tetragonal PbS3SeSn3 (space group P4/mmm, #123) by DFT (LDA) → calculated band gap 0.00 eV
Hf2Pd, (100) film, about 8 Å thick by r2SCAN+D3(BJ) → calculated band gap 0.00 eV